formula  symmetry  method  remark  result
VCuAl2  P4/mmm  PET-MAD-S 1.6 (machine-learned potential)  without LO-TO splitting  top optical phonon 394 cm-1
rhombohedral Cu3SeS  R3, no. 146  LDA  -  density of states within about 0.4 eV of the Fermi level 0.664 states/eV per atom; highest zone-centre vibration of the computed cell 306.9 cm⁻¹